Calculated properties

compound & space group & system & experiment & theory & remark & result \\
\hline
NiSn$_{2}$F$_{6}$ & No. 147 & - & - & r²SCAN+U+rVV10 & - & highest phonon frequency 436 cm-1; mean phonon frequency 215 cm-1; Debye temperature of the mean phonon frequency 413 K; widest phonon gap 0 cm-1; zero point energy 40.1 meV/atom; isochoric specific heat at 298 K 0.491 J/(g K) \\
Ag$_{2}$GeO$_{3}$ & No. 36 & - & - & r²SCAN+SOC & The undoped crystal's own electrons and holes change the coefficient by 10 μV/K or more up to 10¹⁸ per cm³ at 300 K, up to 10²⁰ at 600 K and up to 10²⁰ at 900 K, and the second set's often at heavier doping and lower temperature too. Those values, of which some even have their sign reversed, hang on the gap, and on giving electrons and holes the same relaxation time. r2SCAN usually makes a gap too narrow. HSE06 gives these bands a gap of 1.18 eV & undoped Seebeck coefficient (300 K) -318 μV/K; undoped Seebeck coefficient (600 K) -187 μV/K; undoped Seebeck coefficient (900 K) -148 μV/K \\
V$_{2}$OF$_{5}$ & No. 1 & at 300 K & - & r²SCAN+U & - & lattice thermal conductivity 6.6 W/(m K); isotopically pure lattice thermal conductivity 6.6 W/(m K); lattice thermal conductivity in 100 nm grains 5.3 W/(m K); lattice thermal diffusivity 2.5 mm²/s; isochoric heat capacity 2.66 MJ/(m³ K); heat capacity weighted anharmonic linewidth percent of frequency 2.2 \\
Y2ScInS6 & R3 & - & - & r2SCAN & signs depend on the cell's orientation & Pockels coefficient (r33) 2.86 pm/V; Pockels coefficient (r22) -1.42 pm/V; Pockels coefficient (r11) -0.60 pm/V; Pockels coefficient (r13) -0.45 pm/V; Pockels coefficient (r41) -0.31 pm/V; Pockels coefficient (r51) -0.14 pm/V \\
Bi$_{4}$SnS$_{7}$ & No. 164 & - & - & HSE06+SOC & - & undoped conductivity over relaxation time (a, 300 K) 0.00037 ×10¹⁸ per Ω m s; undoped conductivity over relaxation time (a, 600 K) 0.12 ×10¹⁸ per Ω m s; undoped conductivity over relaxation time (a, 900 K) 0.90 ×10¹⁸ per Ω m s \\
ZnSnAs2 & P-4m2 & electrons & - & r²SCAN+SOC & The undoped crystal's own electrons and holes change the coefficient by 10 μV/K or more up to 10¹⁸ per cm³ at 600 K and up to 10¹⁹ at 900 K, and the second set's often at heavier doping and lower temperature too. Those values hang on the gap, and on giving electrons and holes the same relaxation time. r2SCAN usually makes a gap too narrow. HSE06 gives these bands a gap of 0.42 eV & highest power factor over relaxation time (300 K) 3.3 ×10¹⁰ W/(m K² s); highest power factor over relaxation time (600 K) 11 ×10¹⁰ W/(m K² s); highest power factor over relaxation time (900 K) 22 ×10¹⁰ W/(m K² s) \\
CsSbClF$_{3}$ & No. 121 & holes & - & r²SCAN+SOC & - & Seebeck coefficient at 900 K (doping 1e+18 per cm³) 694 μV/K; Seebeck coefficient at 900 K (doping 1e+19 per cm³) 495 μV/K; Seebeck coefficient at 900 K (doping 1e+20 per cm³) 296 μV/K; Seebeck coefficient at 900 K (doping 1e+21 per cm³) 80 μV/K \\
ordered PbZr$_{0.6}$Ti$_{0.4}$O$_{3}$ & No. 8 & - & PbZr0.6Ti0.4O3 (alloy, perovskite): spontaneous polarisation 26.1 μC/cm² (saturation polarisation, sputtered film) & r2SCAN & - & spontaneous polarisation 77.9 μC/cm²; switching barrier upper bound 23.5 meV/atom; polar well depth upper bound 19.2 meV/atom; ideal switching field upper bound 10.7 MV/cm; non-polar reference's energy above the crystal 19.2 meV/atom \\